Computed values

1. 4H-SiC, Sc–F complex (Sc_Si–F_i), 4H polytype, charge -1, spin 1/2, on the quasi-cubic site of Si, about C1 symmetry, nucleus: C with 4 Si at 1.87 to 1.90 Å, 2.69 Å from the atom with the most spin: PBEsol on HSE06 geometries (remark: this charge is never the stable one) isotropic ¹³C hyperfine coupling a 22.2 MHz, axial ¹³C hyperfine coupling b (A∥ = a + 2b) 8.45 MHz, net spin on the atom (in its Voronoi cell) 0.081 electrons
2. cubic diamond (C), substitutional Co (Co_C), charge 0, spin 1/2, about C2v symmetry, nucleus: C with 4 C at 1.52 to 1.55 Å, 3.91 Å from the atom with the most spin, mean of 2 alike: PBEsol on HSE06 geometries isotropic ¹³C hyperfine coupling a 24.8 MHz, axial ¹³C hyperfine coupling b (A∥ = a + 2b) 2.99 MHz, net spin on the atom (in its Voronoi cell) 0.024 electrons